{"formula": "amorphous Si3N4 with 4.3 NH2 and 4.3 NH per nm²", "case": "surface N atom (bonded to 3 Si, and to W of the adsorbate; 1.5 Å below the adsorbate-free surface's top heavy atom) beside intact adsorbed WF6, coverage 0.86 per nm²", "xc": "r²SCAN on r²SCAN+rVV10 geometries", "remark": "one small patch, and a learned potential made the glass; the surface is metastable, as it has a lower form; partly dissociated, with a bond stretched by over 18%", "ground-state partial charge on N from Bader analysis [e]": -2.07, "Bader charge on N in the core-hole state, including the charge of the hole [e]": -1.64}